ZnV₂O₆ (zinc vanadium oxide) (space group P1̄, triclinic), temperature: 600 K | r2SCAN meta-GGA | 50% thermal conductivity accumulation frequency at 100 nm grain size 72 cm-1 | 90% thermal conductivity accumulation frequency at 100 nm grain size 617 cm-1
Ba₂Cd(BO₃)₂ (space group C2/m, monoclinic) | r2SCAN meta-GGA | rms displacement of Ba along the a axis at 298 K 0.078 Å | √⟨u_b²⟩ of Ba at 298 K 0.085 Å | rms vibrational amplitude of barium in the c direction at 298 K 0.103 Å | rms displacement of Cd along the a axis at 298 K 0.091 Å | √⟨u_b²⟩ of Cd at 298 K 0.079 Å | rms vibrational amplitude of cadmium in the c direction at 298 K 0.086 Å
ordered AgGe₀.₅Si₀.₅Te₂ (space group Fmm2, orthorhombic), conduction electrons | HSE06 with spin–orbit coupling | (S²σ/τ)_max at T = 300 K 12 ×10¹⁰ W/(m K² s) | (S²σ/τ)_max at T = 600 K 42 ×10¹⁰ W/(m K² s) | (S²σ/τ)_max at T = 900 K 75 ×10¹⁰ W/(m K² s)
ZnInON (space group Pca2₁, orthorhombic), temperature: 600 K | r2SCAN meta-GGA | lattice thermal conductivity 11 W/(m·K) | κ_L (isotopically pure) 11 W/(m·K) | κ_lat (grain size 100 nm) 6.7 W/(m·K) | lattice thermal diffusivity α_L 3.8 mm²/s | C_V per unit volume 2.84 MJ/(m³ K) | heat-capacity-weighted anharmonic linewidth (% of frequency) 2.0